Compound & Space group & Case & Functional & Result \\
\hline
orthorhombic WHf$_{3}$O$_{8}$ & Cmmm & -1.5% (001) biaxial strain & PBE & longest distance from Hf to its first shell of neighbours 2.110 Å; strain normal to the (001) plane 1.386 % \\
orthorhombic Hf$_{4}$Ti$_{4}$CN$_{7}$ & Amm2 & at 10 GPa & PBEsol & longest distance from Hf to its first shell of neighbours 2.223 Å; change in volume -3.258 % \\
Hf3TiN4 & Cmmm & -1% biaxial strain in the (100) plane & r2SCAN & longest distance from Hf to its first shell of neighbours 2.237 Å; strain normal to the (100) plane 0.686 % \\
orthorhombic Ti$_{2}$ZrHfO$_{8}$ & C222 & [010] axis strained uniaxially by +3% & r2SCAN & longest distance from Hf to its first shell of neighbours 2.176 Å; mean transverse strain -0.930 % \\
HfZr3O8 & Amm2 & - & PBEsol & longest distance from Hf to its first shell of neighbours 2.063 Å \\
Hf3Zr2N5 & Immm & -3% uniaxial strain along [010] & PBEsol & longest distance from Hf to its first shell of neighbours 2.277 Å; mean transverse strain 0.488 % \\
orthorhombic TiHfN$_{2}$ & Pmmn & -0.75% (001) biaxial strain & PBE & longest distance from Hf to its first shell of neighbours 2.260 Å; strain normal to the (001) plane 0.475 % \\
orthorhombic VHfO$_{4}$ & Cmmm & [001] axis strained uniaxially by -0.5% & PBE & longest distance from Hf to its first shell of neighbours 2.100 Å; mean transverse strain 0.187 % \\
HfSnTe2Se2 & C2 & uniaxial strain ε = -1.5% along [100] & r2SCAN & longest distance from Hf to its first shell of neighbours 2.741 Å \\
orthorhombic Sn$_{2}$HfSiO$_{8}$ & Pmmm & +2% (001) biaxial strain & r2SCAN & longest distance from Hf to its first shell of neighbours 2.043 Å; strain normal to the (001) plane -0.648 % \\
orthorhombic Ti$_{3}$Hf$_{2}$N$_{5}$ & Immm & -1.6% (001) biaxial strain & r2SCAN & longest distance from Hf to its first shell of neighbours 2.249 Å; strain normal to the (001) plane 1.066 % \\
monoclinic Ti$_{2}$TaHf$_{3}$N$_{6}$ & C2/m & -4.5% (001) biaxial strain & r2SCAN & longest distance from Hf to its first shell of neighbours 2.247 Å; strain normal to the (001) plane 3.655 % \\